[r²SCAN+rVV10] C13H14BrNO3 [C2, No. 5]: distance to the next valence band = 0.00 eV
[r²SCAN+rVV10] CoTh4Se2S [P2/m]: nearest neighbours (Co–Th) = 2.72 Å, nearest neighbours (Th–S) = 2.85 Å, nearest neighbours (Th–Se) = 2.99 Å
[r2SCAN] Nb2RhSi2 [C2/m, No. 12]: elastic constant (C44) = 141 GPa, elastic constant (C55) = 105 GPa, elastic constant (C66) = 117 GPa, elastic constant (C15) = 20.8 GPa, elastic constant (C25) = -3.1 GPa, elastic constant (C35) = 3.5 GPa
[r2SCAN] La2NbO5 [Pnma, No. 62]: mean Bader basin volume (La) = 18.9 Å³, mean Bader basin volume (Nb) = 15.6 Å³, mean Bader basin volume (O) = 14.9 Å³
[r2SCAN] KBeScS3 [Cmcm, No. 63]: nearest neighbours (Be–S) = 2.08 Å, nearest neighbours (Sc–S) = 2.57 Å, nearest neighbours (K–S) = 3.22 Å
[r2SCAN] TlNpSbO6 [Imma], 121Sb Mössbauer spectrum: isomer shift against InSb (Sb) = 8.34 mm/s, quadrupole coupling (Sb) = 1.27 mm/s, field gradient Vzz (Sb) = -2.89 ×10²¹ V/m², field gradient's asymmetry (Sb) = 0.47
[r2SCAN] Hf5ZrC6 [C2/m] (remark: metallic, and in good metals electrons carry most of the heat): bulk over shear modulus = 1.27, longitudinal sound speed = 6.54 km/s, transverse sound speed = 4.05 km/s, mean sound speed = 4.47 km/s, Debye temperature = 572 K, minimum lattice thermal conductivity = 1.5 W/(m K)
[r²SCAN+U] Fe2WO6 [Pbcn]: mean electron effective mass = 4.90 m_e
[r²SCAN+rVV10] C18H9BBrF2N3 [P-1]: electrons per atom (filled shells, N 2p) = 3.3, band centre from the valence band top (filled shells, N 2p) = -5.06 eV, electrons per atom (filled shells, Br 4p) = 5.0, band centre from the valence band top (filled shells, Br 4p) = -3.05 eV, electrons per atom (filled shells, F 2p) = 5.5, band centre from the valence band top (filled shells, F 2p) = -5.36 eV
[r²SCAN+U+rVV10] CsSnVBr6 [P312, No. 149]: electrons per atom (filled shells, Cs 5p) = 6.0, band centre from the valence band top (filled shells, Cs 5p) = -8.02 eV, electrons per atom (filled shells, Sn 5s) = 1.7, band centre from the valence band top (filled shells, Sn 5s) = -5.71 eV, electrons per atom (filled shells, Sn 5p) = 1.6, electrons per atom (filled shells, V 3d) = 3.6
[r2SCAN] Ru5Rh [Cm, No. 8]: volume = 13.5 Å³/atom
[r2SCAN] GaIrS [Pmn21]: field gradient Vzz (Ga) = -16.6 ×10²¹ V/m², field gradient's asymmetry (Ga) = 0.10, quadrupole coupling size (Ga) = 68.5 MHz, highest NQR line (Ga) = 34.3 MHz, field gradient Vzz (S) = -8.85 ×10²¹ V/m², field gradient's asymmetry (S) = 0.16
[r²SCAN+rVV10] BaAuF [Cmcm]: volume = 23.9 Å³/atom
[r2SCAN] ZrCo2Pt [P4/mmm, No. 123]: resistivity times mean free path along worst axis = 17.1 ×10⁻¹⁶ Ω m², spin polarisation of current = -33 %
[r²SCAN+rVV10] BaLaAuSe3 [P2_1/m, No. 11]: mean Bader charge (Ba) = 1.46 e, mean Bader charge (La) = 1.83 e, mean Bader charge (Au) = -0.14 e, mean Bader charge (Se) = -1.05 e
[r²SCAN+rVV10 shifted to the HSE06 gap] Sr2Sb2S5 [Ima2, No. 46]: refractive index at long wavelengths = 2.83, electronic permittivity = 8.02, refractive index at 589 nm = 3.42, birefringence at long wavelengths = 0.145, birefringence at 589 nm = 0.479, onset of direct absorption at 1 per μm = 1.34 eV
[r²SCAN+rVV10] C8H5NiS5 [P2_1, No. 4]: distance to the next valence band of its spin = 0.00 eV
[r²SCAN+rVV10] Li4BeBr6 [Cc]: nearest neighbours (Be–Br) = 2.16 Å, nearest neighbours (Li–Br) = 2.55 Å
[r²SCAN+rVV10] HgIrBr6 [C2/m, No. 12]: states at the Fermi level = 0.33 per eV per atom
[r²SCAN+rVV10] Cs2HgSn3Br8 [R3m, No. 160], 119Sn Mössbauer spectroscopy: isomer shift against CaSnO3 or SnO2 (Sn) = 4.25 mm/s, quadrupole splitting (Sn) = -0.36 mm/s, field gradient Vzz (Sn) = 4.14 ×10²¹ V/m², field gradient's asymmetry (Sn) = 0.47
[r²SCAN+rVV10] Cs2SiSe3 [C2/m, No. 12]: distance to the next valence band = 0.00 eV
[r2SCAN] CuAlTiS4 [Imma, No. 74]: mean Bader charge (Cu) = 0.62 e, mean Bader charge (Al) = 2.36 e, mean Bader charge (Ti) = 1.87 e, mean Bader charge (S) = -1.21 e
[r2SCAN] TiSiS [P4/nmm, No. 129]: absorption of a small sphere in water (400 to 700 nm) = 9.4 μm²/μm³, absorption of a small sphere in water (700 to 1350 nm) = 3.0 μm²/μm³
[r2SCAN] NaSr2AlP3 [C2/m, No. 12]: bulk modulus = 50 GPa